Computed values

bare Mo(110) vs. a-SiO2 (4.1 OH/nm²), initial uptake of tetrakis(dimethylamido)titanium with no inhibitor, precursor at 10 Pa
functional: transition-state theory on rev-vdW-DF2//r2SCAN+rVV10 (no better than guessing on published processes)
remark: this method missed its lab check on sticking probabilities; first steps on ideal surfaces, not a film's selectivity; one patch of a glass that a learned potential made; the slab has a lower form; this approach missed its lab check on selectivity; uptake on Mo(110) may be too high; uptake on SiO2 may be too high
log10 of the Mo(110)/SiO2 uptake rate ratio at 150 °C: 0.0
log10 of the Mo(110)/SiO2 uptake rate ratio at 250 °C: 0.4
log10 of the Mo(110)/SiO2 uptake rate ratio at 350 °C: 1.8